Calculated properties

PBEsol ΔSCF on r2SCAN geometries run on m-hafnium oxide, Ca-Ti pair (Ca_{Hf}–Ti_{Hf}), charge -2, atom: Ti with 7 O at 1.78 to 2.56 Å, part of the defect (remark: such values missed their lab check, which had only other elements) finished: ΔE_B(Ti 2p) relative to Ti_Hf (q = 0) = -0.56 eV
PBEsol ΔSCF on r2SCAN geometries run on metal-insulator-metal stack of monoclinic (010) HfO2 with (001) TiN electrodes and an additional oxygen dose of 7.5 × 10¹⁴ atoms/cm², Ti atom (bonded to 3 O at 1.85 to 2.17 Å, 3 N at 2.05 to 2.63 Å and 1 F at 2.47 Å; bonded to the added F; 0.9 Å outside the electrode's outer plane) at interstitial F (0.6 Å outside the electrode's outer plane) in a stack (remark: atoms' shifts narrowly missed their lab check; one small model of the interface; includes a wider rearrangement of the stack; atoms move off their sites) finished: XPS binding-energy shift of Ti 2p from the same atom's defect-free value = -0.18 eV, initial-state component of the Ti 2p CLS vs. the same atom in the defect-free cell = -0.32 eV, contribution of final-state screening to the titanium 2p XPS shift compared with the same atom without the defect = 0.14 eV